Calculated properties

According to rev-vdW-DF2, the band of the rock of CH3 bonded to In (mixed with the motion of the slab's own bonds; 3 modes per cell) at the reacting site after the step O-SiMe3* + InMe3 → O-InMe2* + SiMe4 (earlier: SiMe3(NMe2) binds at O-H and loses NMe2 as HNMe2) on α-cristobalite SiO2(101) surface with 4.9 single silanol groups per nm² (1.6 nm² cell) (remark: not checked against measurements; the product may have lower forms; less sure, as it couples to atoms that were held) has an IR intensity per cell from the dynamic dipole normal to the surface of 53 km/mol.

According to DFT (PBEsol), the band of the Si-H stretch of SiH bonded to three Si (2 modes per cell) beside the reacting site before the step Si2H6(g) → SiH3* + SiH3* (at two bonded surface atoms (bare Ge and bare Ge)) on otherwise H-terminated Si(110) (1.3 nm² cell) (remark: not checked against measurements; rough, from few k-points) has an infrared intensity per cell, sum of the two in-plane polarizations of 160 km/mol.